Computed values

crystal  case  functional  remark  (0/-1) charge transition level above the VBM of 4H-SiC [eV]
O interstitial near the SiO2/4H-SiC(11-20) interface  1.1 Å into the 4H-SiC from interface 2, bonded to 2 Si at charge 0, bonded to 2 Si at charge -2  r2SCAN  one site in one model; its rebonding leaves an atom further out short of a bond; the defect moves or rebonds away from this site; its depth differs with its charge; the same calculation in HSE06 missed its lab check  1.06